DFT results

rhodium cluster (n = 4) on a monolayer MoS₂ support, lowest form found, unreacted with the surface
functional: rev-vdW-DF2
remark: the same calculation in r2SCAN+rVV10 missed its lab check
binding energy per atom against isolated adatoms (positive if bound): 0.69 eV
energy per atom relative to the bulk metal: 2.15 eV
binding energy per atom against free atoms (positive if bound): 3.97 eV
energy to split into adsorbed clusters of 2 and 2 atoms: 1.33 eV